Computed values

the gas-phase reaction ZrCpCl3 → ZrCl3 + Cp was studied in ωB97M(2)//PBE0-D3(BJ) (remark: not checked against measurements), where its bond dissociation enthalpy at 298 K equals 425.6 kJ/mol.
Within r2SCAN + spin-orbit coupling, Rh₃Li₂B₂ in Pbam (after r2SCAN structural relaxation, unit cell with c < a < b) is found to have a product ρλ of resistivity and mean free path (constant mean free path, along a) of 24.4 ×10⁻¹⁶ Ω m², a product ρλ of resistivity and mean free path (constant mean free path, along b) of 27.9 ×10⁻¹⁶ Ω m², a product ρλ of resistivity and mean free path (constant mean free path, along c) of 18.3 ×10⁻¹⁶ Ω m² and a product ρλ of resistivity and mean free path (constant mean free path, from the conductivity's mean over directions) of 22.8 ×10⁻¹⁶ Ω m².
the reaction AlCpI2* → AlI2* + (Cp)* on Al-terminated θ-CuAl2(001) was studied in optB88-vdW//rev-vdW-DF2 (remark: the same calculation in rev-vdW-DF2 missed its lab check), where its energy of the transition state relative to the gas-phase reactant equals -1.82 eV.
An In atom (bonded to 5 O; to 6 O without the defect; 2.54 Å from the defect) at an O vacancy (charge 0; the missing O was bonded to 2 In and 1 Ga; nearest metals Ga at 1.7 Å, In at 2.0 Å, In at 2.5 Å, Zn at 2.9 Å and In at 3.0 Å) in amorphous InGaZnO₄ cooled from the melt at 270 K/ps was studied in LAK on r2SCAN geometries (remark: such values missed their lab check, which had only other elements; a learned potential made the glass), where its quadrupole coupling C_Q of ¹¹⁵In equals 271 MHz.
Within ωB97M-V//ωB97X-D3(BJ), MoCl₅ + BH₃ → MoHCl₄ + BH₂Cl (gas-phase ligand exchange) is found to have a Eckart tunneling factor at the highest transition state (100 °C) of 1, a Eckart tunneling factor at the highest transition state (200 °C) of 1, a Eckart tunneling factor at the highest transition state (300 °C) of 1 and a Eckart tunneling factor at the highest transition state (400 °C) of 1.
Na/Y co-substituted wurtzite ZnO with cation-site fractions of 8.33% Na and 8.33% Y (σ = 0, single SQS configuration, Zn₄₀Na₄Y₄O₄₈) was studied in LDA (remark: the same calculation in r2SCAN+rVV10 missed its lab check), where its optical permittivity perpendicular to c equals 4.64 and its optical permittivity along c equals 4.67.
The reaction Ti(NMe2)4 → C8H23N4Ti* + H* (by C-H scission; Ti(NMe2)4 = tetrakis(dimethylamido)titanium) on bare copper(111) (0.88 nm² supercell, gas pressure 10 Pa) was studied in transition-state theory on r2SCAN+rVV10 (remark: this method missed its lab check on sticking probabilities; crowded by its periodic images; with estimated vibrations), where its Arrhenius activation energy of the reaction from the adsorbed state (250 °C) equals 0.81 eV, its log10 of the prefactor of the reaction from the adsorbed state in s⁻¹ (250 °C) equals 13.6, its log10 of the rate constant of the reaction from the adsorbed state in s⁻¹ (250 °C) equals 5.8, its log10 of the reverse rate constant in s⁻¹ (250 °C) equals 8.4 and its log10 of the reaction probability per collision (250 °C) equals -2.0.
The reaction Ga(CH3)3(g) + H* → Ga(CH3)2* + CH4(g) (exchange with a surface group; the molecule's C atom bonds to the surface group's H atom, and the rest of the molecule stays on the surface) at a surface P atom on H-capped InP(001)-2×2 (every dimer bearing a single H, lateral cell area of 1.39 nm²) was studied in transition-state theory on ωB97M-V//r2SCAN+rVV10 (remark: not checked against measurements), where its log10 of the rate of crossing the barrier in s⁻¹ (from the gas at 1 Torr, per free site, 400 °C) equals -2.2, its log10 of the rate of crossing the barrier in s⁻¹ (from the gas at 1 Torr, per free site, 550 °C) equals -1.7, its log10 of the rate of crossing the barrier in s⁻¹ (from the gas at 1 Torr, per free site, 700 °C) equals -1.3, its log10 of the rate constant of crossing the barrier in s⁻¹ (from the adsorbed state, 400 °C) equals 3.5, its log10 of the rate constant of crossing the barrier in s⁻¹ (from the adsorbed state, 550 °C) equals 5.2 and its log10 of the rate constant of crossing the barrier in s⁻¹ (from the adsorbed state, 700 °C) equals 6.3.
A surface Rh atom (bonded to 9 Rh, and to S of the adsorbate; 0.1 Å above the adsorbate-free surface's top heavy atom) beside reacted thiophene (rearranged) on bare Rh(111) (coverage 1.01 per nm²) was studied in r2SCAN on r2SCAN+rVV10 geometries (remark: other products may be lower), where its Bader charge of Rh (ground state) equals 0.00 e and its Bader charge of Rh (with the core hole, counting its charge) equals -0.11 e.
an isolated pair of neutral La and Hf atoms (lowest electronic state found, relative to the separate atoms) was studied in scalar-relativistic r2SCAN (remark: not checked against measurements; r2SCAN's free La atom has a configuration that isn't the lowest in CCSD(T); lacks spin-orbit coupling, which matters here), where its interaction energy (1.8 Å apart) equals 7.158 eV, its interaction energy (2 Å apart) equals 1.021 eV, its interaction energy (2.2 Å apart) equals -1.584 eV and its interaction energy (2.4 Å apart) equals -2.419 eV.
Within ωB97X-D3(BJ), gaseous Mo(NtBu)2(NH2)⁻ (singlet, anion of: amidobis(tert-butylimido)molybdenum) is found to have a shortest Mo-N distance (center to ligand) of 1.755 Å, a longest Mo-N distance (center to ligand) of 2.000 Å, a smallest N-Mo-N angle of 118 degrees and a largest N-Mo-N angle of 121 degrees.
Within TASK on r2SCAN geometries, aluminum-doped SiGe (F-43m) with a dopant concentration of 2.2×10²⁰ atoms/cm³ (0.926% of the germanium replaced) (ordered alloy phase, periodic dopants in the neutral charge state, undoped r2SCAN lattice vectors, spin-orbit effects omitted) (remark: not checked against measurements) is found to have a Fermi level below the valence band edge (undoped host with as many holes in jellium) of 0.153 eV.